Simulation summary

Compound, Method, Remark, Density ρ [g/cm³], Young's modulus [GPa], Average cation coordination number, Mean bond length [Å], ΔE_form [eV atom⁻¹]
amorphous Al89Hf11 oxide, r2SCAN+rVV10, a learned potential made the glass, 4.035, 160.052, 4.732, 1.850, -3.286